| crystal | symmetry | functional | atomic volume [Å³/atom] |
|---|---|---|---|
| Ta2VN5 | P21/c | r2SCAN+rVV10 | 12.1 |
| Ti5W3In2 | P4/m | r²SCAN | 17.1 |
| Y2AgNiO5 | P3 | r2SCAN+U | 13.3 |
| MnTcF6 | P2/c | r²SCAN | 13.6 |